PBEsol gives HfZrSe4 (space group P-4m2, No. 115) (at a pressure of 3 GPa) a lowest Γ-point phonon frequency excluding acoustic modes (imaginary reported as negative) of -38.61 cm-1.
MACE-MPA-0 (machine-learned potential) predicts that Co2Cu3 (space group R-3m) (-1.5% biaxial strain in the (0001) plane) has a volume per atom of 11 Å³/atom.
PBEsol gives RuCo3Si8 (space group Cmmm) (at 5 GPa) a near-Fermi-level density of states (DOS, window half-width ≈ 0.4 eV) of 0.398 states/eV per atom.
PBE gives RbKTiCl6 (space group F-43m, No. 216) (uniaxial strain ε = +1% along [001]) a volume per atom of 29 Å³/atom.
PBE+D3(BJ) predicts that TiVI6 (space group P-31m, No. 162) (+1% strain along the [0001] axis, no transverse cell relaxation) has a total magnetic moment per atom of 0.3 Bohr magnetons per atom.
bond-order (force field) gives CdTe (+3% equibiaxial strain in (111), other strain components zero) a strain energy Es of 15.74 meV per atom and a mean in-plane stress σ∥ (positive = tensile) of 2.325 GPa.
LDA predicts that Ga7P2As5 (space group R3m, No. 160) has a calculated direct gap Eg,dir of 0.815 eV.
PBE gives Na2BiSbO6 (space group R3) a calculated band gap of 1.5 eV.